Calculated properties

free-standing ZrO2 slab (parent phase: monoclinic P21/c, orientation: (010), cation layers: 6), biaxial strain ε = +1.5%, bare surfaces by r2SCAN+rVV10 (remark: not checked against measurements) -> mean surface M–(μ_2-O) bond distance 2.00 angstrom, average net atomic charge (Bader) of surface oxygen with 2 cation neighbors -1.24 e, mean surface M–(μ_4-O) bond distance 2.25 angstrom, average net atomic charge (Bader) of surface oxygen with 4 cation neighbors -1.38 e
free-standing HfO2 slab (parent phase: monoclinic P21/c, orientation: (100), cation layers: 7), no adsorbates by r2SCAN+rVV10 (remark: not checked against measurements) -> ⟨d_M–O⟩ for μ_2-O at the lower-E_vac surface 2.03 angstrom, ⟨q_Bader⟩ of O bound to 2 cations at the lower-E_vac surface -1.27 e, ⟨d_M–O⟩ for μ_3-O at the lower-E_vac surface 2.07 angstrom, ⟨q_Bader⟩ of O bound to 3 cations at the lower-E_vac surface -1.29 e